amorphous HfO2 capacitor with TiN(001) electrodes, O vacancy (4.3 Å into the amorphous HfO2 from the electrode's outer plane; nearest its centre are Hf at 2.0 Å, Hf at 2.1 Å and Hf at 2.2 Å) in a stack by PBEsol on r2SCAN geometries (remark: atoms' shifts narrowly missed their lab check; one small model of the interface; the stack has a lower, rebuilt form) → initial-state O 1s core-level shift (CLS) in binding energy due to the defect for a single atom at 2.6 Å from its centre (highest in value of 3 inequivalent sites there) 0.22 eV, defect-induced O 1s BE shift in the initial-state approximation (one atom, 2.7 Å from the defect center) 0.01 eV, defect-induced initial-state O 1s binding-energy shift averaged over 2 atoms 2.8 Å from the defect center 0.10 eV, defect-induced Hf 4f BE shift in the initial-state approximation (one atom, 2.9 Å from the defect center) -0.10 eV, defect-induced initial-state O 1s binding-energy shift averaged over 2 atoms 3.2 Å from the defect center 0.01 eV, defect-induced O 1s BE shift in the initial-state approximation (one atom, 3.3 Å from the defect center) 0.00 eV
monoclinic-phase (001) HfO2 on top of a-SiO2, O vacancy (charge -1; spin moment 1 μB; 0.2 Å into the monoclinic HfO2 from the interface; nearest its centre are Si at 1.4 Å, O at 2.0 Å and Hf at 2.0 Å) in a stack by PBEsol on HSE06 geometries (remark: atoms' shifts narrowly missed their lab check; one small model of the interface) → change in O 1s binding energy on introducing the defect (initial-state model, single atom, higher in value of 2 kinds of site 2.8 Å from the defect centre) -0.61 eV, defect-induced O 1s BE shift in the initial-state approximation (one atom, 2.9 Å from the defect center) -0.30 eV, defect-induced initial-state O 1s binding-energy shift averaged over 3 atoms 3.2 Å from the defect center -0.29 eV, defect-induced O 1s BE shift in the initial-state approximation (one atom, 3.3 Å from the defect center) -0.29 eV, defect-induced O 1s BE shift in the initial-state approximation (one atom, 3.4 Å from the defect center) -0.42 eV, defect-induced initial-state O 1s binding-energy shift averaged over 2 atoms 3.6 Å from the defect center -0.34 eV
amorphous InGaZnO4 capped with amorphous SiO2 (model no. 2), N on O's site with added H (charge 0; 0.6 Å into the amorphous InGaZnO4 from the interface; nearest its centre are H at 0.5 Å, N at 0.5 Å and Zn at 2.1 Å) in a stack by PBEsol on HSE06 geometries (remark: atoms' shifts narrowly missed their lab check; one small model of the interface) → change in O 1s binding energy on introducing the defect (initial-state model, single atom, higher in value of 2 kinds of site 3.7 Å from the defect centre) 0.05 eV, defect-induced O 1s BE shift in the initial-state approximation (one atom, 3.8 Å from the defect center) 0.02 eV, defect-induced Si 2p BE shift in the initial-state approximation (one atom, 3.9 Å from the defect center) 0.08 eV
Si(001) with an overlayer of SiO2 (model 3), O dangling bond (backed by one Si) (charge -1; 5.5 Å into the amorphous SiO2 from the interface; nearest its centre are O at 0.0 Å, Si at 1.5 Å and O at 2.7 Å) in a stack by PBEsol on HSE06 geometries (remark: atoms' shifts narrowly missed their lab check; one small model of the interface) → defect-induced O 1s BE shift in the initial-state approximation (one atom, 0.0 Å from the defect center) -4.04 eV, defect-induced Si 2p BE shift in the initial-state approximation (one atom, 1.5 Å from the defect center) -2.50 eV, initial-state O 1s core-electron binding energy shift (ΔCEBE) induced by the defect on one atom lying 2.7 Å from its centre, the 3rd of 3 classes at that radius from highest to lowest value -1.51 eV, initial-state O 1s BE shift due to the defect for the atom with the 2nd highest of 3 distinct values 2.7 Å from its center -1.44 eV, initial-state O 1s core-level shift (CLS) in binding energy due to the defect for a single atom at 2.7 Å from its centre (highest in value of 3 inequivalent sites there) -1.36 eV, defect-induced O 1s BE shift in the initial-state approximation (one atom, 3.0 Å from the defect center) -1.26 eV
SiO2/4H-SiC structure with polar interfaces, interstitial H (charge +1; 0.6 Å into the amorphous SiO2 from the interface at the Si face (0001) of 4H-SiC; nearest its centre are H at 0.0 Å, Si at 1.5 Å and H at 1.9 Å) in a stack by PBEsol on HSE06 geometries (remark: atoms' shifts narrowly missed their lab check; one small model of the interface) → defect-induced O 1s BE shift in the initial-state approximation (one atom, 2.8 Å from the defect center) 0.45 eV, defect-induced O 1s BE shift in the initial-state approximation (one atom, 2.9 Å from the defect center) 0.37 eV, defect-induced O 1s BE shift in the initial-state approximation (one atom, 3.0 Å from the defect center) 0.46 eV, defect-induced initial-state Si 2p binding-energy shift averaged over 2 atoms 3.2 Å from the defect center 0.31 eV, defect-induced initial-state Si 2p binding-energy shift averaged over 2 atoms 3.3 Å from the defect center 0.54 eV